crystal; symmetry; theory; bulk modulus [GPa]
Cu4ScO5; I4/m; r2SCAN+rVV10; 192
CeIn7(BO3)8; R-3; r2SCAN; 164
W3Re; Cmmm; r2SCAN; 335
Ta3WNi2N; Fd-3m; PBEsol; 285
CrTi3N4; Pm-3m; r2SCAN; 284
Cs2Mg5B4N8; C2/c; r2SCAN; 48
Ba5Hg3O; P4/nmm; r2SCAN+rVV10; 27
TlAgCd2S4; Pmn2_1; r2SCAN+rVV10; 59
Ni18Rh2O21; C2/m; r2SCAN+U; 204
Mn7Al2Bi6; C2/m; r2SCAN; 51
K2Au3Te3; R32; r2SCAN; 28
Tl2Ca(CN2)2; P-3m1; r2SCAN+rVV10; 31